- Sn<sub>5</sub>Ge (P1), In-on-Sn substitution (site 8 of 10), 1 in 20: DFT-PBEsol substitution energy 0.3 eV
- SnGe3 (Pmn21), As substituting for Sn (site 1 of 2), 1 in 8: DFT (LDA) substitution energy 0.3 eV
- NaTh3 (Pm-3m), K substituting for Na, 1 in 8: PET-OMat-S (machine-learned potential) substitution energy 1.2 eV
- Ge3Si7 (R3m), As substituting for Ge (site 2 of 3), 1 in 9: DFT-PBEsol (remark: doubtful: it includes the strain energy of another functional's geometry) substitution energy 0.5 eV
- V<sub>6</sub>FeNi (Pm-3), Cr-on-Fe substitution, 1 in 4: revTPSS (remark: doubtful: it includes the strain energy of another functional's geometry) substitution energy 0.7 eV
- TiGeSi (Fdd2), Al-on-Si substitution, 1 in 12: DFT-PBEsol substitution energy 0.3 eV
- Ta<sub>2</sub>NbC<sub>3</sub> (C2/m), S-on-C substitution (site 2 of 2), 1 in 15: PET-OMat-S (machine-learned potential) substitution energy 0.8 eV
- AlZr (P-6m2), W substituting for Zr, 1 in 18: DFT-r2SCAN substitution energy 0.6 eV
- NbWS<sub>3</sub>Se (P3m1), Bi-on-Nb substitution, 1 in 4: PBE+D3(BJ) substitution energy 4.8 eV
- Si<sub>2</sub>GeN<sub>4</sub> (P1), In-on-Ge substitution (site 2 of 4), 1 in 4: DFT-PBE (remark: doubtful) substitution energy 3.3 eV
- GeSi<sub>2</sub>C<sub>2</sub>Sn (P3m1), N-on-C substitution (next to 3 Si and 1 Sn), 1 in 8: PET-MAD-S 1.6 (machine-learned potential) substitution energy -0.2 eV
- BiRuO<sub>3</sub> (R3c), Ge-on-Bi substitution, 1 in 6: DFT-PBE substitution energy 0.3 eV
- Hf<sub>2</sub>TiVO<sub>8</sub> (Pm), P-on-O substitution (site 3 of 8), 1 in 16: WC (remark: doubtful: it includes the strain energy of another functional's geometry) substitution energy 5.0 eV
- KCu<sub>4</sub>S<sub>3</sub> (P4/mmm), P-on-S substitution (8-fold site), 1 in 12: vdW-DF-cx (remark: doubtful: it includes the strain energy of another functional's geometry) substitution energy 0.3 eV
- WMoSe<sub>3</sub>Te (P3m1), In-on-W substitution, 1 in 4: MACE-MPA-0+D3(BJ) (machine-learned potential) substitution energy 2.3 eV
- Ag<sub>3</sub>Zn<sub>3</sub>CdSn (Pmm2), Ga-on-Sn substitution, 1 in 4: DFT (LDA) (remark: doubtful: it includes the strain energy of another functional's geometry) substitution energy -0.2 eV
- Ir<sub>2</sub>SbAsS<sub>2</sub> (P2<sub>1</sub>), Si-on-Sb substitution, 1 in 4: DFT-PBE (remark: doubtful: it includes the strain energy of another functional's geometry) substitution energy 0.0 eV
- In2SeS (R3m), As substituting for S, 1 in 7: revPBE+D3(BJ) (remark: doubtful: it includes the strain energy of another functional's geometry) substitution energy 1.8 eV
- NbMoS<sub>2</sub>Se<sub>2</sub> (P-6m2), Cr-on-Mo substitution, 1 in 4: MACE-MPA-0 (machine-learned potential) (remark: doubtful: it includes the strain energy of another functional's geometry) substitution energy 1.3 eV
- AgCuAl<sub>6</sub> (Pmmm), Ni-on-Cu substitution, 1 in 4: PET-OMat-S (machine-learned potential) substitution energy -0.6 eV
- C54 TiSi2 (Fddd), Mn substituting for Ti, 1 in 12: DFT-PBE substitution energy 1.0 eV
- Cs<sub>4</sub>CdAsP (R3m), Li-on-Cd substitution, 1 in 4: DFT-PBEsol substitution energy 0.7 eV
- NaScO<sub>2</sub> (I4<sub>1</sub>/amd), Zr-on-Sc substitution, 1 in 8: DFT-r2SCAN substitution energy 1.8 eV
- Mg<sub>4</sub>SeTe<sub>3</sub> (P-4m2), Cl-on-Se substitution, 1 in 4: LAK (remark: doubtful: it includes the strain energy of another functional's geometry) substitution energy 1.4 eV